crystal; symmetry; method; result
Li3SmTe3; R-3; r2SCAN+rVV10; formation energy per atom -1.35 eV per atom
cubic CoFeNbTi; F-43m, cubic; r2SCAN; "site-resolved magnetic moment (Ti) -0.45 Bohr magnetons; site-resolved magnetic moment (Nb) -0.19 Bohr magnetons; site-resolved magnetic moment (Fe) 1.57 Bohr magnetons; site-resolved magnetic moment (Co) 1.49 Bohr magnetons"
monoclinic Li3NpS6V2; C2/m, monoclinic; r2SCAN; "m*_DOS (electrons) 13 mₑ; N_c at 300 K 1.1e+21 cm⁻³; energy distance to the next-lowest conduction band with the same spin orientation 0.56 eV; hole effective mass 9.9 mₑ; density of states effective mass of holes 13 mₑ; effective valence band density of states (300 K) 1.2e+21 cm⁻³"
Mg3ZrPd12; P4/mmm; r2SCAN; "avg. Bader vol. (Mg) 5.4 Å^3; avg. Bader vol. (Zr) 12.2 Å^3; avg. Bader vol. (Pd) 18.2 Å^3"